Within DD-RSH-CAM, iridium substituting for lanthanum in hexagonal lanthanum sesquioxide (space group P-3m1) is found to have a charge-state transition level (+3/+2) referenced to the VBM of 1.65 eV, a charge-state transition level (+3/+2) under the CBM of 4.64 eV, a charge-state transition level (+2/0) referenced to the VBM of 2.45 eV, a charge-state transition level (+2/0) under the CBM of 3.84 eV, a charge-state transition level (0/-1) referenced to the VBM of 3.29 eV and a charge-state transition level (0/-1) under the CBM of 3.00 eV.
Within HSE06, copper substituting for silicon in melt-quenched amorphous O0.6667Si0.3333 (⟨…⟩ over sites) (remark: this method failed its lab check; a learned potential made the glass; HSE06 spreads holes too much in silica) is found to have a charge-state transition level (-1/-2) referenced to the VBM of 4.74 eV and a charge-state transition level (-1/-2) under the CBM of 2.76 eV.
V on Cu's site in CuAu-ordered CuInS2 (space group P-4m2) was studied in HSE06 (remark: further charges may be stable), where its charge-state transition level (+2/+1) referenced to the VBM equals 0.23 eV and its charge-state transition level (+2/+1) under the CBM equals 1.00 eV.
Within HSE06, sulfur on the bismuth site in Bi2TeS2 (space group R3m) (site at 0 0 0, multiplicity 3, Wyckoff letter a) is found to have a charge-state transition level (+1/-1) referenced to the VBM of 0.67 eV and a charge-state transition level (+1/-1) under the CBM of 0.49 eV.
Within r2SCAN with HSE06 band edges, a native silicon interstitial in Si2(CN2)N2 (space group Aea2) (remark: further charges may be stable) is found to have a charge-state transition level (+4/+2) referenced to the VBM of 0.38 eV.
Within HSE06, interstitial B in Ag2GaBO4 (space group I-4) is found to have a charge-state transition level (+3/+2) referenced to the VBM of 1.35 eV and a charge-state transition level (+3/+2) under the CBM of 0.72 eV.
Within r2SCAN with HSE06 band edges, niobium substituting for zirconium in CaZrGeO5 (space group P-1) (site at 0 0 0, multiplicity 1, Wyckoff letter a) is found to have a charge-state transition level (+1/0) referenced to the VBM of 4.20 eV, a charge-state transition level (+1/0) under the CBM of 1.47 eV, a charge-state transition level (-2/-3) referenced to the VBM of 5.01 eV and a charge-state transition level (-2/-3) under the CBM of 0.66 eV.
Within HSE06, Zn on Ge's site in stannite Cu2ZnGeSe4 (space group I-42m) (remark: further charges may be stable) is found to have a charge-state transition level (-1/-2) referenced to the VBM of 0.42 eV and a charge-state transition level (-1/-2) under the CBM of 0.50 eV.
Within HSE06, a selenium vacancy in HgGa4As4Se (space group R3m) is found to have a charge-state transition level (+2/0) referenced to the VBM of 0.17 eV, a charge-state transition level (+2/0) under the CBM of 0.81 eV, a charge-state transition level (0/-1) referenced to the VBM of 0.89 eV, a charge-state transition level (0/-1) under the CBM of 0.10 eV, a charge-state transition level (-1/-2) referenced to the VBM of 0.98 eV and a charge-state transition level (-1/-2) under the CBM of 0.00 eV.
Within HSE06, hydrogen at an interstitial site in chalcopyrite BeGeAs2 is found to have a charge-state transition level (+1/-1) referenced to the VBM of 0.90 eV and a charge-state transition level (+1/-1) under the CBM of 0.40 eV.
A native tungsten interstitial in monoclinic tungstia (space group P2_1/c) was studied in r2SCAN with HSE06 band edges (remark: further charges may be stable), where its charge-state transition level (+6/+5) referenced to the VBM equals 2.75 eV, its charge-state transition level (+6/+5) under the CBM equals 0.15 eV, its charge-state transition level (+5/+4) referenced to the VBM equals 2.79 eV, its charge-state transition level (+5/+4) under the CBM equals 0.11 eV, its charge-state transition level (+4/+3) referenced to the VBM equals 2.83 eV and its charge-state transition level (+4/+3) under the CBM equals 0.07 eV.
A native gallium interstitial in orthorhombic silver gallium disulfide was studied in r2SCAN with HSE06 band edges, where its charge-state transition level (+3/+1) referenced to the VBM equals 0.82 eV and its charge-state transition level (+3/+1) under the CBM equals 1.56 eV.
C on O's site in BaAgP3O9 (space group P212121) (site 4a at 0.08 0.4 0.77) was studied in HSE06 (remark: further charges may be stable), where its charge-state transition level (0/-1) referenced to the VBM equals 1.64 eV.
Within HSE06, F on Te's site in As2TeSe2 (space group C2/m) is found to have a charge-state transition level (+1/-1) referenced to the VBM of 0.78 eV and a charge-state transition level (+1/-1) under the CBM of 0.22 eV.
Mn on Si's site in HP2-SiS2 (space group P21/c) (site 4e at 0.2 0.13 0.66) was studied in r2SCAN with HSE06 band edges (remark: further charges may be stable), where its charge-state transition level (+1/0) referenced to the VBM equals 0.62 eV and its charge-state transition level (+1/0) under the CBM equals 3.24 eV.
Tellurium on the bismuth site in BiScTe3 (space group R3m) was studied in HSE06, where its charge-state transition level (+1/0) referenced to the VBM equals 0.36 eV, its charge-state transition level (+1/0) under the CBM equals 0.92 eV, its charge-state transition level (0/-1) referenced to the VBM equals 0.50 eV, its charge-state transition level (0/-1) under the CBM equals 0.79 eV, its charge-state transition level (-1/-3) referenced to the VBM equals 0.55 eV and its charge-state transition level (-1/-3) under the CBM equals 0.74 eV.